The reaction Br* + H* → HBr(g) (recombinative desorption) at the two atoms of one dimer (Si-Br and Si-H) on H-terminated Si(001)-(2×1) except at the reaction site (surface cell area 2.36 nm²) was studied in transition-state theory on RPBE//r2SCAN+rVV10 (remark: r2SCAN+rVV10 missed its lab check on barriers; a lower path may exist; the products lie above the transition state), where its log10 of the rate constant of crossing the barrier in s⁻¹ (400 °C) equals -5.4, its log10 of the rate constant of crossing the barrier in s⁻¹ (600 °C) equals -0.9, its log10 of the rate constant of crossing the barrier in s⁻¹ (800 °C) equals 2.0 and its log10 of the rate constant of crossing the barrier in s⁻¹ (1000 °C) equals 4.0.

The etch step (*O)3SiH + HF(g) + H2O(g) → (*O)2SiHF + *OH + H2O(g) (HF breaking the Si-O back bond, with H2O as the proton's relay) on OH-terminated SiO2(101) (α-cristobalite, single silanols, 4.9 OH nm⁻²) (1.63 nm² supercell) was studied in transition-state theory on HSE06-D3(BJ)//r2SCAN+rVV10 (remark: r2SCAN+rVV10 missed its lab check on barriers; the products lie above the transition state), where its log10 of the rate constant of crossing the barrier in s⁻¹ (from the adsorbed state, 25 °C) equals -8.6, its log10 of the rate constant of crossing the barrier in s⁻¹ (from the adsorbed state, 250 °C) equals 0.0 and its log10 of the rate constant of crossing the barrier in s⁻¹ (from the adsorbed state, 600 °C) equals 4.5.

Within transition-state theory on r2SCAN+rVV10, the etch step *ReCl4 + *Cl → ReCl5(g) (the Re is an adatom, and takes Cl from the terrace) on Re(0001) with 3.8 Cl per nm² on its terrace (1.05 nm² cell) (remark: not checked against measurements; a higher saddle may lie on the way; the products lie above the transition state) is found to have a log10 of the rate constant of crossing the barrier in s⁻¹ (25 °C) of 0.2, a log10 of the rate constant of crossing the barrier in s⁻¹ (250 °C) of 5.5 and a log10 of the rate constant of crossing the barrier in s⁻¹ (600 °C) of 8.3.

The reaction SiHCl* → Si* + HCl(g) (elimination from an adsorbed fragment; the group's Cl leaves with one of its own H atoms) bridging the two atoms of one dimer (Ge and Ge) on otherwise clean Si(001)-2×1, with its top layer of Ge (2.36 nm² cell) was studied in transition-state theory on RPBE//r2SCAN+rVV10 (remark: not checked against measurements; the products lie above the transition state), where its log10 of the rate constant of crossing the barrier in s⁻¹ (400 °C) equals -2.1, its log10 of the rate constant of crossing the barrier in s⁻¹ (600 °C) equals 1.5, its log10 of the rate constant of crossing the barrier in s⁻¹ (800 °C) equals 3.7 and its log10 of the rate constant of crossing the barrier in s⁻¹ (1000 °C) equals 5.3.

Within transition-state theory on r2SCAN+rVV10, the reaction MoO2Cl2 → MoO2Cl* + Cl* (dissociative adsorption) on GaAs(110) clean surface (surface cell area 1.35 nm²) (remark: this method missed its lab check on barriers) is found to have a log10 of the rate constant of crossing the barrier in s⁻¹ (from the adsorbed state, 100 °C) of 8.9, a log10 of the rate constant of crossing the barrier in s⁻¹ (from the adsorbed state, 200 °C) of 9.6, a log10 of the rate constant of crossing the barrier in s⁻¹ (from the adsorbed state, 300 °C) of 10.1 and a log10 of the rate constant of crossing the barrier in s⁻¹ (from the adsorbed state, 400 °C) of 10.4.

The reaction CH3* + H* → CH4(g) (recombinative desorption) at an atom of a step's edge and the lower terrace's nearest (Si-CH3 and C-H) on stepped 4H-SiC(000-1) surface with bilayer steps, H-terminated except at the reaction site (surface cell area 2.62 nm²) was studied in transition-state theory on rev-vdW-DF2//r2SCAN+rVV10 (remark: r2SCAN+rVV10 missed its lab check on barriers; a state with two lone dangling bonds may have a lower, spin-polarized form), where its log10 of the rate constant of crossing the barrier in s⁻¹ (1100 °C) equals 2.6, its log10 of the rate constant of crossing the barrier in s⁻¹ (1350 °C) equals 4.3 and its log10 of the rate constant of crossing the barrier in s⁻¹ (1600 °C) equals 5.6.

Within transition-state theory on rev-vdW-DF2//r2SCAN+rVV10, the reaction Cl* + H* → HCl(g) (recombinative desorption) at the two atoms of one dimer (Si-Cl and Si-H) on otherwise hydrogen-covered Si0.25Ge0.75(001)-(2×1) surface (surface cell area 2.51 nm²) (remark: r2SCAN+rVV10 missed its lab check on barriers; one random arrangement of the alloy; the products lie above the transition state) is found to have a log10 of the rate constant of crossing the barrier in s⁻¹ (300 °C) of -7.5, a log10 of the rate constant of crossing the barrier in s⁻¹ (400 °C) of -4.3 and a log10 of the rate constant of crossing the barrier in s⁻¹ (500 °C) of -1.9.

Within transition-state theory on HSE06-D3(BJ)//r2SCAN+rVV10, the reaction Ge (adatom) + In (top layer) → Ge (top layer) + In (adatom) (an adatom's exchange into the top layer) on clean (10-10)-oriented InN surface (surface cell area 1.61 nm²) (remark: not checked against measurements) is found to have a log10 of the rate constant of crossing the barrier in s⁻¹ (400 °C) of 6.3, a log10 of the rate constant of crossing the barrier in s⁻¹ (550 °C) of 7.4 and a log10 of the rate constant of crossing the barrier in s⁻¹ (700 °C) of 8.1.

The reaction N-H* + GaMe3 → N-GaMe2* + CH4 (first ligand exchange) on β-Si3N4(0001) bearing 6.0 NH2 groups and 6.0 NH groups per nm² (surface cell area 1.50 nm²) was studied in transition-state theory on rev-vdW-DF2//r2SCAN+rVV10 (remark: r2SCAN+rVV10 missed its lab check on barriers), where its log10 of the rate constant of crossing the barrier in s⁻¹ (from the adsorbed state, 300 °C) equals 2.2 and its log10 of the rate constant of crossing the barrier in s⁻¹ (from the adsorbed state, 400 °C) equals 3.7.